DFT results

Q: What does rev-vdW-DF2 give for carbon ditelluride (Cmce, orthorhombic)?
A: The median energy of optical transitions is 1.791 eV.